Calculated properties

When the ligand transfer F* + Si(CH3)4 → CH3* + SiF(CH3)3, which hands CH3 to a top Hf atom (originally bonded to 6 F) on HfF4 (-111) surface (periodic surface cell, 1.78 nm² in area) is calculated with r2SCAN+rVV10, the C-Hf distance at the transition state (a bond that the reaction forms) is 2.31 Å, the Si-F distance at the transition state (a bond that the reaction forms) is 1.96 Å, the Si-C distance at the transition state (a bond that the reaction breaks) is 2.46 Å, the F-Hf distance at the transition state (a bond that the reaction breaks) is 2.01 Å and the lower bound on the transition state's imaginary frequency is 185 cm-1.